When an ordered monolayer of the aminosilane C10H16F9NSi (O-H* + R-SiMe2(NMe2) → O-SiMe2R* + HNMe2, R = 1H,1H,2H,2H-perfluorohexyl) on α-quartz SiO2(0001) with 9.7 geminal silanols per nm² (2.44 molecules per nm², 2 per cell) is calculated with optB88-vdW on rev-vdW-DF2 geometries (remark: not checked against measurements), the per-molecule reaction energy ΔEr (from the uncoated surface and gaseous reactant, ΔEr < 0 favorable) is -1.22 eV.

We ran r2SCAN on HSE06 geometries on the niobium-fluorine pair (Nb(Hf)–F(i)) in monoclinic hafnium dioxide (charge -1, spin 1/2, about C1 symmetry, nucleus: O with 2 Hf at 2.04 to 2.05 Å and 1 Nb at 2.09 Å, 2.09 Å from the atom with the most spin) and found that its Voronoi atomic spin population ρ is 0.032 electrons.

We ran r2SCAN+rVV10 on the etch step COF2(g) → COF (on 1 Ga and 1 O) + F (on 2 Ga), with the surface's Ga-O parted (COF2 breaking its C-F bond) on bare β-Ga2O3(010) (1.37 nm² cell) (remark: not checked against measurements; no saddle was found; the barrier from the intact adsorbed state is unknown; the surface is metastable, as it has a lower form) and found that its activation energy Ea referenced to the path's starting point is 0.00 eV.

We ran HSE06 on r2SCAN geometries on an In atom (with a share of the trapped electrons; neighbours O at 2.07, 2.09, 2.18 and 2.40 Å; nearest metal In at 2.66 Å; 2.68 Å from the defect) at interstitial H (charge -1; as a hydroxyl; nearest metals Ga at 2.3 Å, Ga at 2.6 Å, In at 2.6 Å, Ga at 2.6 Å and In at 2.7 Å) in amorphous indium-gallium oxide (1:1 In:Ga) (remark: such values missed their lab check, which had only other elements; a learned potential made the glass; metals trap two of the electrons, and in HSE06 such forms are almost never as stable as charge +1; includes a lasting rearrangement of the glass) and found that its ¹¹⁵In nuclear quadrupole coupling constant (C_Q) is -344 MHz and its EFG asymmetry parameter η is 0.59.

We ran PBEsol + non-self-consistent spin-orbit coupling on rescaled r2SCAN geometries on a free-standing (110) nanofilm (thickness 0.83 nm) of cubic platinum dialuminide (Fm-3m) (4 atomic layers, 300 K, current along [1-10]) (remark: not checked against measurements) and found that its ballistic conductance per unit width G/W is 6.99 G₀/nm, its specific ballistic conductance Gb/A is 0.650 ×10¹⁵ S/m², its Sharvin conductance per unit area relative to the bulk value is 0.759 and its conductivity normalised by its bulk value at the same constant τ is 0.500.

When the reaction SiH3Cl* → SiH2Cl* + H* on Ru/Si-terminated CsCl-type RuSi(110) precovered with 6.2 CO per nm² (0.97 nm² cell) is calculated with RPBE//rev-vdW-DF2 (remark: it may split as it lands; the reactant is unbound in this method, so this means little), the forward activation barrier from the adsorbed reactant is 0.67 eV.

When gaseous Ir((CH3)3CNH)(cod) (cod: 1,5-cyclooctadiene) is calculated with ωB97X-D3(BJ), the dipole moment μ is 1.12 D.

We ran HSE06 on r2SCAN geometries on an O atom (bonded to 1 Ga and 2 Zn; 3.05 Å from the defect) at interstitial H (charge -1; as a hydroxyl; nearest metals Ga at 2.3 Å, Zn at 2.4 Å, Zn at 2.5 Å, Zn at 2.6 Å and In at 2.6 Å) in amorphous InGaZnO4 (cooled at 3 K/ps) (remark: such values missed their lab check; a learned potential made the glass; it may ionize in a larger cell; metals trap two of the electrons, and in HSE06 such forms are almost never as stable as charge +1) and found that its ¹⁷O quadrupolar coupling constant C_Q is 4.37 MHz.